DFT results

[r²SCAN+rVV10] AuAlTe (gold aluminum telluride) [C2/m]: bulk modulus B = 32 GPa
[r2SCAN] YCoBC [P4/nmm]: per-atom electron population of the occupied Y(4d) states = 1.9, per-atom electron population of the occupied Co(3d) states = 7.8, occupied Co 3d band center relative to the Fermi level = -2.17 eV, per-atom electron population of the occupied B(2p) states = 2.6, per-atom electron population of the occupied C(2p) states = 3.3, occupied C 2p band center relative to the Fermi level = -2.63 eV
[r2SCAN] intermetallic Ca2Ni2Sn3 [C2/m]: per-atom electron population of the occupied Ni(3d) states = 9.0, occupied Ni 3d band center relative to the Fermi level = -1.82 eV, per-atom electron population of the occupied Sn(5s) states = 1.5, occupied Sn 5s band center relative to the Fermi level = -7.68 eV, per-atom electron population of the occupied Sn(5p) states = 3.2, occupied Sn 5p band center relative to the Fermi level = -3.11 eV
[r2SCAN] La3NiInS7 (lanthanum nickel indium sulfide) [P6_3]: indium 5s band centre (filled states only, valence band top at zero) = -6.42 eV, per-atom electron population of the occupied In(5p) states = 1.6, per-atom electron population of the occupied S(3p) states = 4.7, sulfur 3p band centre (filled states only, valence band top at zero) = -2.04 eV
[r2SCAN] intermetallic Pd6Au5Al [Immm]: modulus of rigidity (G) = 33.5 GPa, modulus of elasticity = 94.2 GPa, Poisson's ratio (μ) = 0.40, mass density = 14.4 g/cm^3, bulk modulus (K) = 164 GPa, universal anisotropic index = 8.6
[r2SCAN] Bi2PaMoO8 (bismuth protactinium molybdenum oxide) [Cmmm]: per-atom electron population of the occupied Pa(5f) states = 1.5, protactinium 5f band centre (filled states only, valence band top at zero) = -3.48 eV, per-atom electron population of the occupied Mo(4d) states = 3.6, molybdenum 4d band centre (filled states only, valence band top at zero) = -4.51 eV, per-atom electron population of the occupied O(2p) states = 4.8, oxygen 2p band centre (filled states only, valence band top at zero) = -3.99 eV
[r2SCAN] intermetallic SrCa4Pd [Immm]: product of resistivity and electron mean free path along the least favourable axis = 33.1 ×10⁻¹⁶ Ω m²
[r²SCAN+U shifted to the HSE06 gap] BaNi3V2O8(OH)2 [R-3m]: energy at which direct absorption first reaches 1 per micrometre = 3.95 eV, computed E_onset − Eg = 0.12 eV, energy at which direct absorption first reaches 10 per micrometre = 4.69 eV, direct absorption coefficient at 589 nm = 0.00 per μm, ideal solar cell efficiency η (thickness L = 0.5 μm, direct absorption) = 0.1 %
[r2SCAN] Hf2TaB6 (hafnium tantalum boride) [P6/mmm]: average Bader volume of Hf = 11.1 Å3, average Bader volume of Ta = 12.0 Å3, average Bader volume of B = 8.7 Å3
[r2SCAN] Fe2NiB (iron nickel boride) [Pnma]: principal EFG component Vzz at the B site = 0.37 ×10²¹ V/m², ηQ(B) = 0.88, B NQCC (absolute value) = 0.364 MHz, highest B NQR frequency = 0.204 MHz
[r2SCAN] RbV4S8 (rubidium vanadium sulfide) [C2/m]: distance between the nearest vanadium and sulfur atoms = 2.28 Å, distance between the nearest rubidium and sulfur atoms = 3.33 Å
[r2SCAN] Y2FeCoGe2C [Cm]: magnetic moment per atom = 0.0 Bohr magnetons per atom